DFT results

LDA run on orthorhombic Ti3SiO4 (Imm2) (remark: doubtful: it includes the strain energy of another functional's geometry) finished: ΔEf = -2.44 eV/atom
GGA-PBE run on tetragonal ScPdC2 (P4/nmm) finished: ΔEf = -0.12 eV/atom
r²SCAN run on hexagonal BiVSe4 (P-6m2) (remark: doubtful: it includes the strain energy of another functional's geometry) finished: ΔEf = -0.29 eV/atom
r2SCAN+rVV10 run on monoclinic SnMoS4 (P2/m) finished: ΔEf = -0.57 eV/atom
MACE-MPA-0 (machine-learned potential) run on TiSi2GeO8 (P-1) finished: ΔEf = -2.60 eV/atom
r²SCAN run on HgP2 (P21/c) finished: ΔEf = 0.02 eV/atom
GGA-PBEsol run on triclinic SnPbSi3Ge5 (P1) finished: ΔEf = 0.09 eV/atom
r²SCAN run on K3Bi2 (C2/c) (remark: doubtful: it includes the strain energy of another functional's geometry) finished: ΔEf = -0.47 eV/atom
GGA-PBEsol run on 3C-SiC (F-43m) finished: ΔEf = -0.28 eV/atom [experimental value: formation enthalpy = -65.3 kJ/mol (β, cubic, 298 K)]
rSCAN run on TiTaO4 (P-4m2) (remark: doubtful: it includes the strain energy of another functional's geometry) finished: ΔEf = -3.03 eV/atom
GGA-PBE run on trigonal GaAlNP (P3m1) finished: ΔEf = -0.43 eV/atom
PET-OMAD-S (machine-learned potential) run on rhombohedral ordered PbTe0.5S0.5 (R-3m) finished: ΔEf = -0.45 eV/atom